{"compound": "monoclinic HfO2", "space_group": "P21/c", "system": "Mg on Hf's site next to Nb on Hf's site, in its lowest form at each charge", "method": "DFT-HSE06", "remark": "not checked against measurements", "lowest principal value of the elastic dipole (positive if it expands the crystal) (charge -1, Fermi level at the valence band top) [eV]": -8.4, "middle principal value of the elastic dipole (positive if it expands the crystal) (charge -1, Fermi level at the valence band top) [eV]": -6.0, "highest principal value of the elastic dipole (positive if it expands the crystal) (charge -1, Fermi level at the valence band top) [eV]": -2.0}
{"compound": "4H-carborundum", "system": "As_Si–Mg_Si, lowest-energy structure taken separately for each charge", "method": "DD-r2SCAN", "remark": "not checked against measurements", "lowest principal value of the elastic dipole (positive if it expands the crystal) (charge +1, Fermi level at the valence band top) [eV]": 12.9, "middle principal value of the elastic dipole (positive if it expands the crystal) (charge +1, Fermi level at the valence band top) [eV]": 13.4, "highest principal value of the elastic dipole (positive if it expands the crystal) (charge +1, Fermi level at the valence band top) [eV]": 14.3}
{"compound": "wurtzite GaN", "space_group": "P63mc", "system": "Ca on Ga's site next to interstitial H, in its lowest form at each charge", "method": "HSEsol", "remark": "not checked against measurements", "lowest principal value of the elastic dipole (positive if it expands the crystal) (charge +1, Fermi level at the valence band top) [eV]": 14.0, "middle principal value of the elastic dipole (positive if it expands the crystal) (charge +1, Fermi level at the valence band top) [eV]": 19.0, "highest principal value of the elastic dipole (positive if it expands the crystal) (charge +1, Fermi level at the valence band top) [eV]": 19.4}
{"compound": "sapphire (aluminium oxide)", "system": "Hf_Al–Mg_Al, lowest-energy structure taken separately for each charge", "method": "HSEsol", "remark": "the supercell may bias an open shell's anisotropy; not checked against measurements", "lowest principal value of the elastic dipole (positive if it expands the crystal) (charge +1, Fermi level at the valence band top) [eV]": 21.9, "middle principal value of the elastic dipole (positive if it expands the crystal) (charge +1, Fermi level at the valence band top) [eV]": 24.4, "highest principal value of the elastic dipole (positive if it expands the crystal) (charge +1, Fermi level at the valence band top) [eV]": 27.1}
{"compound": "beta-Ga2O3", "space_group": "C2/m", "system": "Be on Ga's site next to Li on Ga's site, in its lowest form at each charge", "method": "DFT-r2SCAN", "remark": "the supercell may bias an open shell's anisotropy; not checked against measurements", "lowest principal value of the elastic dipole (positive if it expands the crystal) (charge -2, Fermi level at the valence band top) [eV]": -6.6, "middle principal value of the elastic dipole (positive if it expands the crystal) (charge -2, Fermi level at the valence band top) [eV]": -3.9, "highest principal value of the elastic dipole (positive if it expands the crystal) (charge -2, Fermi level at the valence band top) [eV]": -0.9}
{"compound": "diamond cubic Si", "space_group": "Fd-3m", "system": "Al on Si's site next to Au on Si's site, in its lowest form at each charge", "method": "DD-r2SCAN", "lowest principal value of the elastic dipole (positive if it expands the crystal) (charge -1, Fermi level at the valence band top) [eV]": -4.8, "middle principal value of the elastic dipole (positive if it expands the crystal) (charge -1, Fermi level at the valence band top) [eV]": 4.6, "highest principal value of the elastic dipole (positive if it expands the crystal) (charge -1, Fermi level at the valence band top) [eV]": 12.9}